Compound; Space group; System; Theory; Remark; Result; experiment
Zn₂Cd₄SeTe₅; Pmm2, orthorhombic; -; GGA-PBEsol; -; "density 5.786 g/cm³; mean distance to the nearest neighbour 2.687 Å; lattice constant a 4.436 Å; lattice constant b 4.437 Å; lattice constant c 18.92 Å; mean distance from the Zn site to its 4 nearest neighbours 2.649 Å"; -
Mg₂CdBeS₄; Cm, monoclinic; -; GGA-PBEsol; -; calculated smallest direct gap 2.463 eV; -
strontium copper tellurate; Fm3̄m, cubic; -; GGA-PBEsol; -; "density 6.221 g/cm³; mean distance to the nearest neighbour 2.111 Å; lattice constant a 7.903 Å; mean distance from the Sr site to its 12 nearest neighbours 2.795 Å"; -
W₂MoVS₈; Pmm2, orthorhombic; -1% equibiaxial strain in (010); optB88-vdW; -; density of states within about 0.4 eV of the Fermi level 0.240 states/eV per atom; -
cadmium dichloride; -; 2D form; DFT-LDA; doubtful; hole mass (harmonic mean over directions) 1.062 m_e; -
LaBi₅Al₂O₁₂; Cm, monoclinic; -; r2SCAN meta-GGA; -; "density 7.877 g/cm³; mean distance to the nearest neighbour 2.013 Å; lattice constant a 11.70 Å; lattice constant b 9.147 Å; lattice constant c 5.634 Å; β of the conventional cell 90.90 °"; -
C14 NbMn₂; -; under uniaxial strain of -1.5% in the [112̄0] direction; GGA-PBE; -; net moment 0.2 μB/atom; -
rutile vanadium(IV) oxide; -; +2% equibiaxial strain in (001); GGA-PBEsol; -; net moment 0.3 μB/atom; -
In₂GeSiO₇; Cm, monoclinic; +2% equibiaxial strain in (001); GGA-PBEsol; -; "energy relative to the unstrained cell 4.392 meV/atom; mean in-plane stress, positive in tension 3.150 GPa"; -
AuCu₅Sn₆; P3̄m1, trigonal; -; r2SCAN meta-GGA; -; "lattice constant a 4.177 Å; lattice constant c 15.35 Å; density 8.784 g/cm³; mean distance to the nearest neighbour 2.617 Å; shortest distance from Sn to its first shell of neighbours 2.701 Å; longest distance from Sn to its first shell of neighbours 2.826 Å"; -
fluorite-type cobalt disilicide; Fm3̄m, cubic; -; DFT-LDA; -; "density of states within about 0.2 eV of the Fermi level 0.332 states/eV per atom; mean Fermi velocity 7.654 10⁵ m/s; shear modulus (Hill average) 76.05 GPa; Young's modulus (Hill average) 202.7 GPa; elastic constant C11 273.3 GPa; elastic constant C12 166.5 GPa"; Young's modulus = 160 GPa, C11 = 225 GPa (single crystal, 298 K, ultrasonic), C12 = 138 GPa (single crystal, 298 K, ultrasonic)
SiSn; P3m1, trigonal; -; BLYP; -; density of states at the Fermi level 0.157 states/eV per atom; -
Ba₃HfTi₂O₉; Amm2, orthorhombic; under uniaxial strain of +1.2% in the [001] direction; r2SCAN meta-GGA; -; mean electron mass 0.94 m_e; -
SnSSe; P3m1, trigonal; P3m1 site ordering, fraction of unlike pairs = 10%; PET-OMat-S+D3(BJ) (machine-learned potential); -; volume 24 Å³/atom; -
InAl₆Sb₇; R3m, rhombohedral; lattice parameters set to InGa₆Sb₇ values; GGA-PBE; -; "mean distance to the nearest neighbour 2.702 Å; mean distance from the Al site to its 4 nearest neighbours 2.706 Å"; -
EuPtAlZn₂; Imm2, orthorhombic; -; GGA-PBEsol; -; "density 8.943 g/cm³; mean distance to the nearest neighbour 2.637 Å; lattice constant a 4.008 Å; lattice constant b 4.202 Å; lattice constant c 11.13 Å; mean distance from the Zn site to its first shell of neighbours 2.566 Å"; -